{"compound": "In2GaAlN4", "space_group": "Cm", "method": "PET-OMat-S (machine-learned potential)", "E_form [eV/atom]": -0.43}
{"compound": "cubic SnRbI3", "method": "PBEsol", "E_form [eV/atom]": -1.04}
{"compound": "ordered Ga0.5Al0.5As0.5Sb0.5", "space_group": "P3m1", "method": "rVV10", "E_form [eV/atom]": -0.21}
{"compound": "tantalum niobium vanadium nitride Ta2Nb2VN5", "space_group": "Imm2", "method": "LDA", "remark": "doubtful: it includes the strain energy of another functional's geometry", "E_form [eV/atom]": -1.60}